Calculations on PaOTeI in R3m with r²SCAN+rVV10 yield a theoretical smallest direct gap including spin–orbit coupling (SOC) of 0.25 eV.

With r²SCAN+rVV10, we obtain for Sc2I2Br in C2/m a theoretical smallest direct gap including spin–orbit coupling (SOC) of 0.92 eV.

With r²SCAN+rVV10, we obtain for Sr6Bi2SbI3 in C2/m a theoretical smallest direct gap including spin–orbit coupling (SOC) of 1.16 eV.

With r²SCAN, we obtain for TlBa2InO5 in Ima2 a theoretical smallest direct gap including spin–orbit coupling (SOC) of 0.69 eV.